{"compound": "wurtzite CdS", "space_group": "P63mc", "system": "holes", "method": "HSE06 + spin-orbit coupling", "highest power factor over relaxation time (with a coefficient of at least 100 microvolt per K, 300 K) [×10¹⁰ W/(m K² s)]": 11}
{"compound": "niobium(V) oxytriiodide", "space_group": "C2, no. 5", "system": "conduction electrons", "method": "r²SCAN + spin-orbit coupling", "remark": "The undoped crystal's own electrons and holes change the coefficient by 10 μV/K or more up to 10¹⁸ per cm³ at 600 K and up to 10¹⁹ at 900 K, and the second set's often at heavier doping and lower temperature too. Those values, of which some even have their sign reversed, hang on the gap, and on giving electrons and holes the same relaxation time. r2SCAN usually makes a gap too narrow. HSE06 gives these bands a gap of 1.42 eV", "highest power factor over relaxation time (300 K) [×10¹⁰ W/(m K² s)]": 8.3, "highest power factor over relaxation time (600 K) [×10¹⁰ W/(m K² s)]": 9.7, "highest power factor over relaxation time (900 K) [×10¹⁰ W/(m K² s)]": 9.8}
{"compound": "WTeO6", "space_group": "R-3, no. 148", "system": "hole carriers", "method": "HSE06 + spin-orbit coupling", "highest power factor over relaxation time (300 K) [×10¹⁰ W/(m K² s)]": 20, "highest power factor over relaxation time (600 K) [×10¹⁰ W/(m K² s)]": 41, "highest power factor over relaxation time (900 K) [×10¹⁰ W/(m K² s)]": 55}
{"compound": "Mg3TeSe2", "space_group": "Cc, no. 9", "system": "conduction electrons", "method": "HSE06 + spin-orbit coupling", "highest power factor over relaxation time (300 K) [×10¹⁰ W/(m K² s)]": 3.6, "highest power factor over relaxation time (600 K) [×10¹⁰ W/(m K² s)]": 13, "highest power factor over relaxation time (900 K) [×10¹⁰ W/(m K² s)]": 26}
{"compound": "Ba3Te2Se", "space_group": "P-3m1, no. 164", "system": "hole carriers", "method": "HSE06 + spin-orbit coupling", "highest power factor over relaxation time (300 K) [×10¹⁰ W/(m K² s)]": 4.9, "highest power factor over relaxation time (600 K) [×10¹⁰ W/(m K² s)]": 13, "highest power factor over relaxation time (900 K) [×10¹⁰ W/(m K² s)]": 25}
{"compound": "Pt2TeSe3", "space_group": "C2/m", "system": "electrons", "method": "r²SCAN + spin-orbit coupling", "remark": "The undoped crystal's own electrons and holes change the coefficient by 10 μV/K or more up to 10¹⁹ per cm³ at 300 K, up to 10²⁰ at 600 K and up to 10²⁰ at 900 K, and the second set's often at heavier doping and lower temperature too. Those values hang on the gap, and on giving electrons and holes the same relaxation time. r2SCAN usually makes a gap too narrow. HSE06 gives these bands a gap of 0.30 eV", "highest power factor over relaxation time (300 K) [×10¹⁰ W/(m K² s)]": 14, "highest power factor over relaxation time (600 K) [×10¹⁰ W/(m K² s)]": 41, "highest power factor over relaxation time (900 K) [×10¹⁰ W/(m K² s)]": 61}
{"compound": "K2NaAlP2", "space_group": "Ibam", "system": "holes", "method": "r²SCAN + spin-orbit coupling", "highest power factor over relaxation time (300 K) [×10¹⁰ W/(m K² s)]": 9.6, "highest power factor over relaxation time (600 K) [×10¹⁰ W/(m K² s)]": 20, "highest power factor over relaxation time (900 K) [×10¹⁰ W/(m K² s)]": 28}
{"compound": "NaBeB3O6", "space_group": "Pna21, no. 33", "system": "conduction electrons", "method": "HSE06 + spin-orbit coupling", "highest power factor over relaxation time (300 K) [×10¹⁰ W/(m K² s)]": 3.4, "highest power factor over relaxation time (600 K) [×10¹⁰ W/(m K² s)]": 9.2, "highest power factor over relaxation time (900 K) [×10¹⁰ W/(m K² s)]": 16}
{"compound": "pyrite-type platinum diantimonide", "system": "conduction electrons", "method": "HSE06 + spin-orbit coupling", "highest power factor over relaxation time (with a coefficient of at least 100 microvolt per K, 300 K) [×10¹⁰ W/(m K² s)]": 9.9, "highest power factor over relaxation time (with a coefficient of at least 100 microvolt per K, 600 K) [×10¹⁰ W/(m K² s)]": 36}
{"compound": "RbSn2Br5", "space_group": "I4/mcm, no. 140", "system": "conduction electrons", "method": "r²SCAN + spin-orbit coupling", "highest power factor over relaxation time (with a coefficient of at least 100 microvolt per K, 600 K) [×10¹⁰ W/(m K² s)]": 14, "highest power factor over relaxation time (with a coefficient of at least 100 microvolt per K, 900 K) [×10¹⁰ W/(m K² s)]": 28}
{"compound": "BaSn2S5", "space_group": "Pccn", "system": "holes", "method": "r²SCAN + spin-orbit coupling", "highest power factor over relaxation time (300 K) [×10¹⁰ W/(m K² s)]": 12, "highest power factor over relaxation time (600 K) [×10¹⁰ W/(m K² s)]": 16, "highest power factor over relaxation time (900 K) [×10¹⁰ W/(m K² s)]": 17}
{"compound": "BaCaTa2O7", "space_group": "Immm, no. 71", "system": "hole carriers", "method": "HSE06 + spin-orbit coupling", "highest power factor over relaxation time (300 K) [×10¹⁰ W/(m K² s)]": 10, "highest power factor over relaxation time (600 K) [×10¹⁰ W/(m K² s)]": 15, "highest power factor over relaxation time (900 K) [×10¹⁰ W/(m K² s)]": 20}